DFT results

Crystal  Case  Method  Remark  Result
TiF3* → TiF2* + F* on C49 TiSi2(021) (Si-terminated, a < c < b setting)  -  harmonic transition-state theory on optB88-vdW//rev-vdW-DF2  the same calculation in rev-vdW-DF2 missed its lab check on barriers; the surface itself rearranges  decadic logarithm of the forward rate coefficient in s⁻¹ at 200 °C 5.2; decadic logarithm of the forward rate coefficient in s⁻¹ at 300 °C 6.6; decadic logarithm of the forward rate coefficient in s⁻¹ at 400 °C 7.5; log₁₀(k_−1/s⁻¹), reverse step, per site with θ = 1 for each reacting adsorbate, T = 300 °C 8.6
the reaction AlCl3* → AlCl2* + Cl* on Mo(321)  -  harmonic transition-state theory on RPBE//rev-vdW-DF2  it probably has a faster way to split  decadic logarithm of the forward rate coefficient in s⁻¹ at 200 °C 10.9; decadic logarithm of the forward rate coefficient in s⁻¹ at 300 °C 11.2; decadic logarithm of the forward rate coefficient in s⁻¹ at 400 °C 11.4; log₁₀(k_−1/s⁻¹), reverse step, per site with θ = 1 for each reacting adsorbate, T = 300 °C 3.9; log10 of the reactive sticking coefficient at 300 °C 0.0
surface decomposition of CH3N* to CH2N* + H* on the Si termination of tetragonal-phase WSi2(112)  -  harmonic transition-state theory on r²SCAN+rVV10//rev-vdW-DF2  the same calculation in rev-vdW-DF2 missed its lab check on barriers; the surface itself rearranges  decadic logarithm of the forward rate coefficient in s⁻¹ at 200 °C -0.4; decadic logarithm of the forward rate coefficient in s⁻¹ at 300 °C 2.0; decadic logarithm of the forward rate coefficient in s⁻¹ at 400 °C 3.7; log₁₀(k_−1/s⁻¹), reverse step, per site with θ = 1 for each reacting adsorbate, T = 300 °C 0.8
CH2CCC* → CH2C* + C2* on Ni/Si-terminated NiSi(111) with 13.0 Si/nm² preadsorbed  slab cell with a surface area of 1.16 nm²  harmonic transition-state theory on optB88-vdW//rev-vdW-DF2  the same calculation in rev-vdW-DF2 missed its lab check on clean surfaces' barriers; the surface itself rearranges  decadic logarithm of the forward rate coefficient in s⁻¹ at 200 °C -1.2; decadic logarithm of the forward rate coefficient in s⁻¹ at 300 °C 1.5; decadic logarithm of the forward rate coefficient in s⁻¹ at 400 °C 3.4; log₁₀(k_−1/s⁻¹), reverse step, per site with θ = 1 for each reacting adsorbate, T = 300 °C 2.9
the reaction CNH* → NH* + C* on Cu(111)  -  harmonic transition-state theory on optB88-vdW//rev-vdW-DF2  the same calculation in rev-vdW-DF2 missed its lab check on barriers  decadic logarithm of the forward rate coefficient in s⁻¹ at 200 °C -17.2; decadic logarithm of the forward rate coefficient in s⁻¹ at 300 °C -12.3; decadic logarithm of the forward rate coefficient in s⁻¹ at 400 °C -8.8; log₁₀(k_−1/s⁻¹), reverse step, per site with θ = 1 for each reacting adsorbate, T = 300 °C 6.6
splitting of surface-bound WBr into adsorbed tungsten and bromine atoms on W(110)  -  harmonic transition-state theory on rev-vdW-DF2  this method missed its lab check on barriers  decadic logarithm of the forward rate coefficient in s⁻¹ at 200 °C 10.0; decadic logarithm of the forward rate coefficient in s⁻¹ at 300 °C 10.4; decadic logarithm of the forward rate coefficient in s⁻¹ at 400 °C 10.7; log₁₀(k_−1/s⁻¹), reverse step, per site with θ = 1 for each reacting adsorbate, T = 300 °C 8.9
the reaction Rh(PF3)4* → Rh(PF3)3* + PF3* on Al/Rh-terminated RhAl(110)  -  harmonic transition-state theory on optB88-vdW//rev-vdW-DF2  the same calculation in rev-vdW-DF2 missed its lab check on barriers; the saddle has no imaginary mode on a rigid slab  decadic logarithm of the forward rate coefficient in s⁻¹ at 200 °C 11.6; decadic logarithm of the forward rate coefficient in s⁻¹ at 300 °C 11.7; decadic logarithm of the forward rate coefficient in s⁻¹ at 400 °C 11.7; log₁₀(k_−1/s⁻¹), reverse step, per site with θ = 1 for each reacting adsorbate, T = 300 °C -5.1
the reaction SiCl3F* → SiCl3* + F* on Si-terminated PtSi(011) (axes b < a < c)  -  harmonic transition-state theory on RPBE//rev-vdW-DF2  the reactant is unbound in this method, so this means little  decadic logarithm of the forward rate coefficient in s⁻¹ at 200 °C 0.9; decadic logarithm of the forward rate coefficient in s⁻¹ at 300 °C 2.9; decadic logarithm of the forward rate coefficient in s⁻¹ at 400 °C 4.3
dissociation of adsorbed RuOF4 into adsorbed RuF4 and O on Ru(0001)  -  harmonic transition-state theory on rev-vdW-DF2  this method missed its lab check on barriers; the saddle has no imaginary mode on a rigid slab  decadic logarithm of the forward rate coefficient in s⁻¹ at 200 °C 12.2; decadic logarithm of the forward rate coefficient in s⁻¹ at 300 °C 12.3; decadic logarithm of the forward rate coefficient in s⁻¹ at 400 °C 12.3; log₁₀(k_−1/s⁻¹), reverse step, per site with θ = 1 for each reacting adsorbate, T = 300 °C 5.3; log10 of the reactive sticking coefficient at 300 °C 0.0
the reaction Al(CH3CH(CH2)CH3)* → Al* + CH3CH(CH2)CH3* on Al-terminated RuAl(100)  -  harmonic transition-state theory on rev-vdW-DF2  this method missed its lab check on barriers  decadic logarithm of the forward rate coefficient in s⁻¹ at 200 °C 11.2; decadic logarithm of the forward rate coefficient in s⁻¹ at 300 °C 11.4; decadic logarithm of the forward rate coefficient in s⁻¹ at 400 °C 11.6; log₁₀(k_−1/s⁻¹), reverse step, per site with θ = 1 for each reacting adsorbate, T = 300 °C 9.0
reaction AlCpI2* → AlI2* + (Cp)* on Al/Ni-terminated NiAl(110)  -  harmonic transition-state theory on r²SCAN+rVV10//rev-vdW-DF2  the same calculation in rev-vdW-DF2 missed its lab check on barriers  decadic logarithm of the forward rate coefficient in s⁻¹ at 200 °C 11.0; decadic logarithm of the forward rate coefficient in s⁻¹ at 300 °C 11.0; decadic logarithm of the forward rate coefficient in s⁻¹ at 400 °C 11.0; log₁₀(k_−1/s⁻¹), reverse step, per site with θ = 1 for each reacting adsorbate, T = 300 °C 9.7; log10 of the reactive sticking coefficient at 300 °C 0.0
splitting of adsorbed Ta(NH2)Cl4 into adsorbed Ta(NH)Cl4 and one hydrogen adatom on the nitrogen-terminated (10-11) plane of epsilon-phase TaN  -  harmonic transition-state theory on RPBE//rev-vdW-DF2  a bond is so stretched that an adsorbate may be little more than its pieces; a lower path, on which other bonds change too, may exist; the barrier may be far too high, as the path may not begin at the reactant's lowest pose  decadic logarithm of the forward rate coefficient in s⁻¹ at 200 °C 1.2; decadic logarithm of the forward rate coefficient in s⁻¹ at 300 °C 3.4; decadic logarithm of the forward rate coefficient in s⁻¹ at 400 °C 4.9; log₁₀(k_−1/s⁻¹), reverse step, per site with θ = 1 for each reacting adsorbate, T = 300 °C -8.7
reaction cyclo[CH(SiH2)CHCHCHCH]* → cyclo[CH(SiH)CHCHCHCH]* + H* on Si-terminated hexagonal MoSi2(10-11)  -  harmonic transition-state theory on r²SCAN+rVV10//rev-vdW-DF2  the same calculation in rev-vdW-DF2 missed its lab check on barriers  decadic logarithm of the forward rate coefficient in s⁻¹ at 200 °C 13.0; decadic logarithm of the forward rate coefficient in s⁻¹ at 300 °C 13.1; decadic logarithm of the forward rate coefficient in s⁻¹ at 400 °C 13.1; log₁₀(k_−1/s⁻¹), reverse step, per site with θ = 1 for each reacting adsorbate, T = 300 °C 7.2
reaction AlH(Cp)* → AlH* + (Cp)* on Al-terminated Al3Ti(110)  -  harmonic transition-state theory on RPBE//rev-vdW-DF2  the saddle has no imaginary mode on a rigid slab  decadic logarithm of the forward rate coefficient in s⁻¹ at 200 °C 6.4; decadic logarithm of the forward rate coefficient in s⁻¹ at 300 °C 7.5; decadic logarithm of the forward rate coefficient in s⁻¹ at 400 °C 8.3; log₁₀(k_−1/s⁻¹), reverse step, per site with θ = 1 for each reacting adsorbate, T = 300 °C 10.1
the reaction CH3N* → CH2N* + H* on Al/Co-terminated CoAl(110)  -  harmonic transition-state theory on optB88-vdW//rev-vdW-DF2  the same calculation in rev-vdW-DF2 missed its lab check on barriers  decadic logarithm of the forward rate coefficient in s⁻¹ at 200 °C 8.8; decadic logarithm of the forward rate coefficient in s⁻¹ at 300 °C 9.4; decadic logarithm of the forward rate coefficient in s⁻¹ at 400 °C 9.9; log₁₀(k_−1/s⁻¹), reverse step, per site with θ = 1 for each reacting adsorbate, T = 300 °C 5.4
elementary step CHNC* → CH* + CN* on CoSi(100) with mixed Co/Si termination  -  harmonic transition-state theory on rev-vdW-DF2  this method missed its lab check on barriers  decadic logarithm of the forward rate coefficient in s⁻¹ at 200 °C 3.5; decadic logarithm of the forward rate coefficient in s⁻¹ at 300 °C 5.3; decadic logarithm of the forward rate coefficient in s⁻¹ at 400 °C 6.5; log₁₀(k_−1/s⁻¹), reverse step, per site with θ = 1 for each reacting adsorbate, T = 300 °C 3.9